formula	space group	experimental value	method	remark	result
LiSmHoAl	F-43m	-	DFT (r2SCAN)	4f levels left out	calculated band-gap energy 0.00 eV
AsP7	Cm	-	rev-vdW-DF2	-	formation energy 0.02 eV atom⁻¹
La2BeSi3	P-6m2	-	DFT (r2SCAN)	-	net spin moment 0.00 μB per atom
Bi2Se3 (dibismuth triselenide)	Cm	Bi2Se3 (R-3m): formation enthalpy = -140.2 kJ/mol	r²SCAN+rVV10	-	formation energy -0.36 eV atom⁻¹
Hg7Sb2	R-3m	-	r²SCAN+rVV10	-	net spin moment 0.00 μB per atom
CsTlMoO4	I-4	-	r²SCAN, of the electrons alone, at long wavelengths	-	refractive index n 1.729; refractive index anisotropy (Δn) 0.022
BaPdC3	P6/mmm	-	a learned potential, on a structure that the potential relaxed and DFT didn't	-	V_MLIP (MLIP-relaxed geometry, not DFT-relaxed) 15.87 Å^3/atom; MLIP formation energy (MLIP-relaxed structure, no DFT relaxation) -0.255 eV atom⁻¹; MLP-predicted formation energy with respect to competing phases for a structure relaxed by the MLP only, without DFT 52 meV/atom
TaVO5	Cmcm	-	DFT-LDA	-	formation energy -2.89 eV atom⁻¹
RbTe	P6_3/mmc	-	DFT (PBE)	-	formation energy -0.82 eV atom⁻¹
LiIO2F2	Pnna	-	DFT (r2SCAN)	-	mass density 4.17 g/cm³; energy relative to competing phases -3 meV/atom; cohesion energy 3.23 eV atom⁻¹
La3Ge2Br3	C2/m	-	r²SCAN+rVV10	-	mass density 5.59 g/cm³; energy relative to competing phases 33 meV/atom; cohesion energy 4.80 eV atom⁻¹; DOS at E_F 0.29 per eV per atom
hexagonal Rb3Sb	P63/mmc	-	DFT (r2SCAN)	-	calculated Kane energy E_P of the lowest direct interband transition 1.30 eV; calculated absorption onset offset E_onset − E_g 0.27 eV